[r²SCAN+rVV10] RbGdSe2 (R-3m): electron effective mass for density of states calculations = 1.1 m0, effective density of states at the conduction band edge at 300 K = 2.9e+19 cm^-3, splitting between the lowest CB and the next like-spin CB = 0.26 eV, hole effective mass mp* = 0.82 m0, hole DOS effective mass = 1.5 m0, valence-band effective DOS at 300 K = 4.6e+19 cm^-3
[r²SCAN+rVV10] Pb2HgO2IBr (Cm): electron effective mass for density of states calculations = 0.79 m0, effective density of states at the conduction band edge at 300 K = 1.8e+19 cm^-3, energy separation to the next conduction band = 1.02 eV, hole effective mass mp* = 1.2 m0, hole DOS effective mass = 1.6 m0, valence-band effective DOS at 300 K = 5.1e+19 cm^-3
[r²SCAN+rVV10] Cs6CaS4 (P63mc): electron effective mass for density of states calculations = 0.54 m0, effective density of states at the conduction band edge at 300 K = 9.9e+18 cm^-3, energy separation to the next conduction band = 0.70 eV, hole effective mass mp* = 1.8 m0, hole DOS effective mass = 1.6 m0, valence-band effective DOS at 300 K = 5.2e+19 cm^-3
[r²SCAN+U+rVV10] K3Mo2Cl9 (P63/m): electron effective mass for density of states calculations = 5.0 m0, effective density of states at the conduction band edge at 300 K = 2.8e+20 cm^-3, splitting between the lowest CB and the next like-spin CB = 0.00 eV, hole effective mass mp* = 7.1 m0, hole DOS effective mass = 12 m0, valence-band effective DOS at 300 K = 1.1e+21 cm^-3
[r2SCAN meta-GGA] ordered Zr0.5Ti0.5O2 (I41/a): electron effective mass for density of states calculations = 8.4 m0, effective density of states at the conduction band edge at 300 K = 6.1e+20 cm^-3, energy separation to the next conduction band = 0.00 eV, hole effective mass mp* = 2.3 m0, hole DOS effective mass = 3.5 m0, valence-band effective DOS at 300 K = 1.6e+20 cm^-3
[r²SCAN+rVV10] In3NpCl7 (Cm): electron effective mass for density of states calculations = 11 m0, effective density of states at the conduction band edge at 300 K = 8.6e+20 cm^-3, splitting between the lowest CB and the next like-spin CB = 0.00 eV, energy separation to the opposite-spin conduction band minimum = 0.77 eV, hole effective mass mp* = 1.1 m0, hole DOS effective mass = 1.4 m0
[r²SCAN+rVV10] Rb2NpSe3 (C2/m): electron effective mass for density of states calculations = 12 m0, effective density of states at the conduction band edge at 300 K = 1e+21 cm^-3, splitting between the lowest CB and the next like-spin CB = 0.03 eV, hole effective mass mp* = 5.2 m0, hole DOS effective mass = 6.2 m0, valence-band effective DOS at 300 K = 3.9e+20 cm^-3
[r²SCAN+rVV10] SiAs4Se8 (F-43m): electron effective mass for density of states calculations = 0.57 m0, effective density of states at the conduction band edge at 300 K = 1.1e+19 cm^-3, energy separation to the next conduction band = 1.01 eV, hole effective mass mp* = 0.54 m0, hole DOS effective mass = 2.5 m0, valence-band effective DOS at 300 K = 9.8e+19 cm^-3
[r2SCAN meta-GGA] Ba2Hg(BO3)2 (C2/m): electron effective mass for density of states calculations = 0.62 m0, effective density of states at the conduction band edge at 300 K = 1.2e+19 cm^-3, energy separation to the next conduction band = 2.67 eV, hole effective mass mp* = 1.4 m0, hole DOS effective mass = 5.1 m0, valence-band effective DOS at 300 K = 2.9e+20 cm^-3
[r²SCAN+rVV10] Rb2NbBr4Cl2 (I4/mmm): electron effective mass for density of states calculations = 2.8 m0, effective density of states at the conduction band edge at 300 K = 1.2e+20 cm^-3, splitting between the lowest CB and the next like-spin CB = 0.05 eV, hole effective mass mp* = 18 m0, hole DOS effective mass = 9.8 m0, valence-band effective DOS at 300 K = 7.7e+20 cm^-3
[r2SCAN meta-GGA] Sm2HfS5 (Pnma): electron effective mass for density of states calculations = 0.64 m0, effective density of states at the conduction band edge at 300 K = 1.3e+19 cm^-3, energy separation to the next conduction band = 0.49 eV, hole effective mass mp* = 0.68 m0, hole DOS effective mass = 0.65 m0, valence-band effective DOS at 300 K = 1.3e+19 cm^-3
[r²SCAN+U+rVV10] RbFe2AuCl8 (P-1): electron effective mass for density of states calculations = 17 m0, effective density of states at the conduction band edge at 300 K = 1.7e+21 cm^-3, splitting between the lowest CB and the next like-spin CB = 0.00 eV, hole effective mass mp* = 4.7 m0, hole DOS effective mass = 6.9 m0, valence-band effective DOS at 300 K = 4.6e+20 cm^-3
[r²SCAN+rVV10] C36H44 (P-1): electron effective mass for density of states calculations = 6.9 m0, effective density of states at the conduction band edge at 300 K = 4.6e+20 cm^-3, energy separation to the next conduction band = 0.33 eV, hole effective mass mp* = 1.3 m0, hole DOS effective mass = 2.9 m0, valence-band effective DOS at 300 K = 1.2e+20 cm^-3
[r2SCAN meta-GGA] NaZn2GaS4 (I-42m): electron effective mass for density of states calculations = 0.23 m0, effective density of states at the conduction band edge at 300 K = 2.7e+18 cm^-3, energy separation to the next conduction band = 1.11 eV, hole effective mass mp* = 1.1 m0, hole DOS effective mass = 1.2 m0, valence-band effective DOS at 300 K = 3.3e+19 cm^-3
[r²SCAN+rVV10] RbSrVSe4 (P21/m): electron effective mass for density of states calculations = 2.1 m0, effective density of states at the conduction band edge at 300 K = 7.7e+19 cm^-3, energy separation to the next conduction band = 0.14 eV, hole effective mass mp* = 1.1 m0, hole DOS effective mass = 3.6 m0, valence-band effective DOS at 300 K = 1.7e+20 cm^-3
[r2SCAN meta-GGA] NaLi2Mg2SbO6 (C2/m): electron effective mass for density of states calculations = 0.47 m0, effective density of states at the conduction band edge at 300 K = 8.2e+18 cm^-3, energy separation to the next conduction band = 3.46 eV, hole effective mass mp* = 4.0 m0, hole DOS effective mass = 12 m0, valence-band effective DOS at 300 K = 1e+21 cm^-3
[r²SCAN+rVV10] RbAcSnS3 (P21/m): electron effective mass for density of states calculations = 1.3 m0, effective density of states at the conduction band edge at 300 K = 3.9e+19 cm^-3, energy separation to the next conduction band = 0.92 eV, hole effective mass mp* = 1.3 m0, hole DOS effective mass = 6.9 m0, valence-band effective DOS at 300 K = 4.6e+20 cm^-3
[r²SCAN+U+rVV10] Mg2VI6 (P-31m): electron effective mass for density of states calculations = 9.9 m0, effective density of states at the conduction band edge at 300 K = 7.8e+20 cm^-3, splitting between the lowest CB and the next like-spin CB = 0.01 eV, hole effective mass mp* = 5.2 m0, hole DOS effective mass = 5.0 m0, valence-band effective DOS at 300 K = 2.8e+20 cm^-3
[r²SCAN+rVV10] C16H17IN2O3 (P-1): electron effective mass for density of states calculations = 5.1 m0, effective density of states at the conduction band edge at 300 K = 2.9e+20 cm^-3, energy separation to the next conduction band = 0.00 eV, hole effective mass mp* = 16 m0, hole DOS effective mass = 12 m0, valence-band effective DOS at 300 K = 1.1e+21 cm^-3
[r²SCAN+rVV10] Fr2RhO3 (Cmcm): electron effective mass for density of states calculations = 22 m0, effective density of states at the conduction band edge at 300 K = 2.5e+21 cm^-3, splitting between the lowest CB and the next like-spin CB = 0.44 eV, hole effective mass mp* = 16 m0, hole DOS effective mass = 10 m0, valence-band effective DOS at 300 K = 7.9e+20 cm^-3
[r2SCAN meta-GGA] Ag2RhF5 (Cmcm): electron effective mass for density of states calculations = 1.6 m0, effective density of states at the conduction band edge at 300 K = 5.1e+19 cm^-3, energy separation to the next conduction band = 0.00 eV, hole effective mass mp* = 7.0 m0, hole DOS effective mass = 21 m0, valence-band effective DOS at 300 K = 2.4e+21 cm^-3
[r²SCAN+U] Sr2La2CoW2O12 (R-3m): electron effective mass for density of states calculations = 1.0 m0, effective density of states at the conduction band edge at 300 K = 2.5e+19 cm^-3, splitting between the lowest CB and the next like-spin CB = 0.21 eV, energy separation to the opposite-spin conduction band minimum = 0.18 eV, hole effective mass mp* = 3.6 m0, hole DOS effective mass = 6.3 m0
[r²SCAN+rVV10] CsIn2NpI6 (R3): electron effective mass for density of states calculations = 16 m0, effective density of states at the conduction band edge at 300 K = 1.6e+21 cm^-3, splitting between the lowest CB and the next like-spin CB = 0.05 eV, energy separation to the opposite-spin conduction band minimum = 0.78 eV, hole effective mass mp* = 0.73 m0, hole DOS effective mass = 0.43 m0
[r²SCAN+rVV10] AgCdInS3 (Cm): electron effective mass for density of states calculations = 0.13 m0, effective density of states at the conduction band edge at 300 K = 1.2e+18 cm^-3, energy separation to the next conduction band = 2.44 eV, hole effective mass mp* = 0.81 m0, hole DOS effective mass = 2.5 m0, valence-band effective DOS at 300 K = 1e+20 cm^-3
[r2SCAN meta-GGA] AlMo4Se8 (F-43m): electron effective mass for density of states calculations = 6.6 m0, effective density of states at the conduction band edge at 300 K = 4.3e+20 cm^-3, splitting between the lowest CB and the next like-spin CB = 0.90 eV, energy separation to the opposite-spin conduction band minimum = 0.80 eV, hole effective mass mp* = 4.2 m0, hole DOS effective mass = 4.0 m0
[r²SCAN+U] ZnFeF5·2H2O (Imma): electron effective mass for density of states calculations = 43 m0, effective density of states at the conduction band edge at 300 K = 7.1e+21 cm^-3, splitting between the lowest CB and the next like-spin CB = 0.00 eV, hole effective mass mp* = 3.2 m0, hole DOS effective mass = 3.8 m0, valence-band effective DOS at 300 K = 1.8e+20 cm^-3
[r2SCAN meta-GGA] monoclinic Li2ZrO3 (C2/c): electron effective mass for density of states calculations = 0.94 m0, effective density of states at the conduction band edge at 300 K = 2.3e+19 cm^-3, energy separation to the next conduction band = 1.10 eV, hole effective mass mp* = 2.3 m0, hole DOS effective mass = 3.0 m0, valence-band effective DOS at 300 K = 1.3e+20 cm^-3
[r2SCAN meta-GGA] K2NaPO4 (I-4): electron effective mass for density of states calculations = 0.51 m0, effective density of states at the conduction band edge at 300 K = 9.1e+18 cm^-3, energy separation to the next conduction band = 2.71 eV, hole effective mass mp* = 13 m0, hole DOS effective mass = 21 m0, valence-band effective DOS at 300 K = 2.4e+21 cm^-3
[r2SCAN meta-GGA] Ag3NSeO3 (R3c): electron effective mass for density of states calculations = 0.47 m0, effective density of states at the conduction band edge at 300 K = 8.1e+18 cm^-3, energy separation to the next conduction band = 2.98 eV, hole effective mass mp* = 2.3 m0, hole DOS effective mass = 5.7 m0, valence-band effective DOS at 300 K = 3.4e+20 cm^-3
[r2SCAN meta-GGA] SrEuSi2N4 (I-4): electron effective mass for density of states calculations = 3.6 m0, effective density of states at the conduction band edge at 300 K = 1.7e+20 cm^-3, splitting between the lowest CB and the next like-spin CB = 0.30 eV, energy separation to the opposite-spin conduction band minimum = 0.48 eV, hole effective mass mp* = 48 m0, hole DOS effective mass = 26 m0
[r2SCAN meta-GGA] CsCaInO3 (Cmcm): electron effective mass for density of states calculations = 0.40 m0, effective density of states at the conduction band edge at 300 K = 6.4e+18 cm^-3, energy separation to the next conduction band = 2.21 eV, hole effective mass mp* = 1.7 m0, hole DOS effective mass = 7.2 m0, valence-band effective DOS at 300 K = 4.9e+20 cm^-3
[r²SCAN+U+rVV10] Cs2MoCl4F2 (C2/m): electron effective mass for density of states calculations = 17 m0, effective density of states at the conduction band edge at 300 K = 1.8e+21 cm^-3, splitting between the lowest CB and the next like-spin CB = 1.06 eV, hole effective mass mp* = 19 m0, hole DOS effective mass = 9.9 m0, valence-band effective DOS at 300 K = 7.8e+20 cm^-3